Calculated properties

HfS2Br2 (No. 12), two-dimensional crystal, 1L by HSE06+D3 -> calculated lowest direct band-gap energy E_dir 2.809 eV